First-principles data

r2SCAN+rVV10 predicts that O5 Ti1 W1 in P-1 has an E_f of -2.76 eV atom⁻¹.